## ordered In0.5Ga0.5As (P-4m2), lattice parameters set to InGaP2 values
PBE results
mh* (harmonic average over directions): 0.060 m_e

## ordered Sc0.5Al0.5N (C2/m), (001) biaxial strain, ε = +3%
PBEsol results
longest Sc–neighbour distance in the first coordination sphere: 2.257 Å
strain component in the direction normal to (001): -1.781 %